| compound | symmetry | system | functional | result |
|---|---|---|---|---|
| KBiTe2 | No. 166 | (10-10) surface, film thickness 5.2 Å | PET-OMat-S (machine-learned potential) | E_surf 0.43 J m⁻² |
| VWMo2Si8 | No. 35 | (010) surface, film thickness 7.8 Å | r2SCAN+rVV10+SOC | work function 4.51 eV |
| ScZrSnC | No. 164 | neutral v_Sn defect, simulation box of 32 atoms | SOGGA | N(E) within ~0.4 eV of EF 0.429 states/eV per atom |
| Ni2GaSi | P4/mmm | (110) surface, 3.9 Å film | MS-PBEl | N(E) within ~0.2 eV of EF 0.401 states/eV per atom |
| Rh4NiZn | No. 12 | - | HSE | N(E) within ~0.2 eV of EF 0.823 states/eV per atom |
| La3CuSnS7 | No. 173 | Zn_Cu defect, on 1 of 4 sublattice sites | GGA-PBEsol | substitution energy 0.60 eV |
| W3MoSe5Te3 | No. 1 | Cl_Te defect (next to 3 W), on 1 of 12 sublattice sites | r2SCAN+rVV10 | cell length a 3.375 Å; unit-cell parameter b 5.838 Å; unit-cell parameter c 14.06 Å; average of the 3 shortest interatomic distances from the doping site 2.497 Å; lattice volume change on a per-atom basis -1.052 % |
| Rh6CuAl5 | No. 65 | - | HSE | calculated electronic band gap 0.00 eV |